1. zinc blende GaP [F-43m], phosphorus-site vacancy (V_P), charge 0, spin 1/2, about Cs symmetry, nucleus: Ga with 3 P at 2.38 to 2.48 Å, 3.64 Å from the atom with the most spin: r²SCAN on HSE06 geometries (remark: this charge is never the stable one) atomic spin population (Voronoi partitioning) 0.130 electrons
2. β-Si3N4 [P63/m], O on N's site, charge -2, spin 1/2, on the N site with 3 Si at a mean 1.74 Å, about C1 symmetry, nucleus: Si with 1 O at 1.65 Å and 3 N at 1.75 to 1.82 Å, with the most spin: HSE (remark: this charge is never the stable one) atomic spin population (Voronoi partitioning) 0.263 electrons, PAW-sphere s spin population of the atom 0.030 electrons, atomic p spin population ρp (PAW sphere) 0.068 electrons, d-orbital spin population in the atom's PAW sphere 0.029 electrons
3. diamond cubic Si [Fd-3m], Sn on Si's site next to interstitial C, charge -1, spin 1/2, about Cs symmetry, nucleus: Si with 3 Si at 2.34 to 2.37 Å and 1 Sn at 2.63 Å, 5.78 Å from the atom with the most spin: PBEsol on HSE06 geometries (remark: probably depends on the cell's size) atomic spin population (Voronoi partitioning) 0.051 electrons
4. 4H-SiC [P63mc], interstitial F next to interstitial F, 4H polytype, charge -1, spin 1/2, about Cs symmetry, nucleus: F with 1 Si at 1.70 Å, part of the defect, 2.21 Å from the atom with the most spin, mean of 2 alike: r²SCAN on HSE06 geometries (remark: this charge is never the stable one) atomic spin population (Voronoi partitioning) 0.044 electrons
5. alpha-quartz SiO₂ [P3₂21], platinum on the silicon site (Pt_Si), charge +1, spin 1/2, about C2 symmetry, nucleus: Si with 4 O at 1.59 to 1.68 Å, 3.13 Å from the atom with the most spin, mean of 2 alike: PBEsol on HSE06 geometries (remark: the ground state is unsure) atomic spin population (Voronoi partitioning) 0.001 electrons
6. zinc blende Si₀.₅Ge₀.₅, interstitial hydrogen atom (Hᵢ), an ordered alloy, charge 0, spin 1/2, about C3v symmetry, nucleus: Si with 4 Ge at 2.40 to 2.42 Å, 2.41 Å from the atom with the most spin, mean of 3 alike: r²SCAN on HSE06 geometries (remark: this charge is never the stable one; probably depends on the cell's size; sensitive to the k-mesh) atomic spin population (Voronoi partitioning) 0.017 electrons
7. monoclinic HfO₂ [P2₁/c], native hafnium interstitial (Hfᵢ), charge +3, spin 1/2, about C1 symmetry, nucleus: Hf with 7 O at 2.02 to 2.38 Å and 1 Hf at 2.56 Å, part of the defect and with the most spin: HSE atomic spin population (Voronoi partitioning) 0.359 electrons, PAW-sphere s spin population of the atom 0.003 electrons, atomic p spin population ρp (PAW sphere) 0.007 electrons, d-orbital spin population in the atom's PAW sphere 0.351 electrons
8. monoclinic ZrO₂, silicon on the zirconium site (Si_Zr), charge +1, spin 1/2, about C1 symmetry, nucleus: Si with 4 O at 1.62 to 1.70 Å, part of the defect, 3.35 Å from the atom with the most spin: PBEsol on HSE06 geometries atomic spin population (Voronoi partitioning) 0.000 electrons
9. monoclinic InGaZnO₄ [P2/m], tin on the gallium site paired with a native oxygen interstitial (Sn_Ga–Oᵢ), Ga and Zn ordered in rows, charge 0, spin 1/2, about C1 symmetry, nucleus: Sn with 6 O at 2.00 to 2.21 Å, part of the defect, 3.9 Å from the atom with the most spin: DD-PBE0 on HSE06 geometries (remark: this charge is never the stable one) atomic spin population (Voronoi partitioning) 0.001 electrons
10. monoclinic ordered Hf₀.₅Zr₀.₅O₂ [Pc], interstitial hydrogen atom paired with an interstitial hydrogen atom (Hᵢ–Hᵢ), polar orthorhombic phase, Hf and Zr in alternate (001) planes, charge -1, spin 1/2, about C1 symmetry, nucleus: Zr with 1 H at 2.10 Å and 7 O at 2.10 to 2.37 Å, with the most spin: PBEsol on HSE06 geometries (remark: this charge is never the stable one) atomic spin population (Voronoi partitioning) 0.198 electrons
11. bixbyite In₂O₃, magnesium on the indium site paired with an indium-site vacancy (Mg_In–V_In), charge -1, spin 1/2, on the In site with 6 O at a mean 2.18 Å and the In site with 6 O at a mean 2.19 Å, about C1 symmetry, nucleus: O with 1 O at 1.31 Å and 1 In at 2.47 Å, with the most spin: r²SCAN on HSE06 geometries atomic spin population (Voronoi partitioning) 0.503 electrons
12. ZB GaAs, arsenic-on-gallium antisite defect (As_Ga), charge +1, spin 1/2, about Td symmetry, nucleus: Ga with 4 As at 2.45 to 2.46 Å, 4.7 Å from the atom with the most spin, mean of 6 alike: r²SCAN on HSE06 geometries atomic spin population (Voronoi partitioning) 0.000 electrons